## MnAg5 (Amm2)
r²SCAN results
remark: not the ground state
density of states within about 0.2 eV of the Fermi level: 0.334 states/eV per atom
spin polarisation near the Fermi level: -17.40 %
largest spin moment on one atom: 4.420 μB

## Ta2WMo6 (C2/m), +1% uniaxial strain along [001]
PBEsol results
density of states within about 0.2 eV of the Fermi level: 0.497 states/eV per atom
energy relative to the unstrained cell: 1.537 meV/atom
uniaxial stress, positive in tension: 3.126 GPa

## Au₃Sn (Fm3̄m)
HSEsol results
density of states within about 0.2 eV of the Fermi level: 0.210 states/eV per atom
mean Fermi velocity: 11.54 10⁵ m/s

## VCoGe2 (P4/nmm)
r²SCAN results
density of states within about 0.2 eV of the Fermi level: 0.696 states/eV per atom
shear modulus (Hill average): 91.86 GPa
Young's modulus (Hill average): 230.3 GPa
elastic constant C11: 269.5 GPa
elastic constant C12: 125.5 GPa
elastic constant C13: 94.61 GPa